anisotropic Eliashberg theory in PBEsol predicts that D019 MgCd3 in P63/mmc has a superconducting temperature by anisotropic Eliashberg theory of 0.0 K. In experiments on it, the superconducting temperature is 0.185 K (DO_19).
anisotropic Eliashberg theory in PBEsol gives Y2PI2 in R-3m, no. 166 a superconducting temperature by anisotropic Eliashberg theory of 0.0 K.
anisotropic Eliashberg theory in PBEsol gives BaMoOsP2 in I-4m2, no. 119 a superconducting temperature by anisotropic Eliashberg theory of 2.1 K.
anisotropic Eliashberg theory in PBEsol gives ZrTa2Mo in Fm-3m, no. 225 a superconducting temperature by anisotropic Eliashberg theory of 12.1 K.
anisotropic Eliashberg theory in PBEsol gives ThRhSi in P63/mmc, no. 194 a superconducting temperature by anisotropic Eliashberg theory of 13.3 K.
anisotropic Eliashberg theory in PBEsol predicts that ScNbRu2 in Fm-3m, no. 225 has a superconducting temperature by anisotropic Eliashberg theory of 0.0 K.
anisotropic Eliashberg theory in PBEsol gives TiP in P63/mmc, no. 194 a superconducting temperature by anisotropic Eliashberg theory of 0.3 K.
anisotropic Eliashberg theory in PBEsol gives Ra3Au in R-3c, no. 167 a superconducting temperature by anisotropic Eliashberg theory of 0.0 K.
anisotropic Eliashberg theory in PBEsol predicts that MoP in P63/mmc, no. 194 has a superconducting temperature by anisotropic Eliashberg theory of 1.5 K.
anisotropic Eliashberg theory in PBEsol gives Ti3AlH in Pm-3m a superconducting temperature by anisotropic Eliashberg theory of 3.3 K.
anisotropic Eliashberg theory in PBEsol predicts that V3Re4Si in Im-3m has a superconducting temperature by anisotropic Eliashberg theory of 0.0 K.
anisotropic Eliashberg theory in PBEsol gives Ti2NbIn in Fm-3m, no. 225 a superconducting temperature by anisotropic Eliashberg theory of 0.4 K.